La3ScPd12 (P4/mmm), neutral native La interstitial (La_i), 32-atom supercell, referenced to the pure elements | r²SCAN+SOC (remark: doubtful: it includes the strain energy of another functional's geometry) | formation enthalpy: 5.3 eV
Ba2MnB2O6 (C2/m) | r2SCAN (remark: not the ground state) | maximum local spin moment: 4.412 μB
Al2SnWO8 (Cm), neutral vacancy on the Al sublattice (V_Al) (site 2 of 2), 36-atom supercell, referenced to the pure elements | r2SCAN (remark: doubtful: it includes the strain energy of another functional's geometry) | formation enthalpy: 13.1 eV
Sr2CdSb2 (Cmc21) | LDA (remark: doubtful: it includes the strain energy of another functional's geometry) | ΔH_f: -0.9 eV atom⁻¹
In2Te (Cmcm), (010) surface, 19.4 Å film | HSE06 (remark: doubtful) | vacuum work function: 4.5 eV
Rh4InSe8 (F-43m), (001)-oriented surface, 5.3 Å thick | r2SCAN | electronic density of states near the Fermi level (within about 0.2 eV): 0.644 states/eV per atom
Ga2PAs (R-3m) | r2SCAN | cell parameter a: 3.925 Å | c: 39.03 Å | calculated density: 4.695 g/cc | ⟨d_NN⟩: 2.376 Å | min. internuclear distance: 2.327 Å
In2ZrF6 (C2/m), Cl replacing F (Cl_F) (site 1 of 2), substituted fraction x = 1/18 | HSE06 | calculated maximum gap around the Fermi energy: 3.950 eV | calculated HOMO-LUMO energy gap ΔE_HL: 3.950 eV
Si2CN4 (Pc), Ni replacing Si (Ni_Si), substituted fraction x = 1/8 | WC | cell spin magnetic moment: 3.992 μB | maximum local spin moment: 1.668 μB
NbSi3C4 (Pm), Ge substituting for C (site 1 of 8), 1 in 16 | LDA | electronic density of states near the Fermi level (within about 0.4 eV): 0.221 states/eV per atom
VGe2 (vanadium digermanide) (I4/mmm), (100)-oriented surface, 4.9 Å thick | HSE06 (remark: doubtful: it includes the strain energy of another functional's geometry) | surface energy σ: 1.7 J m-2
TaWMo2 (Imm2) | PBEsol | minimum optical phonon frequency ω_min at the Γ point (imaginary modes negative): 150.2 1/cm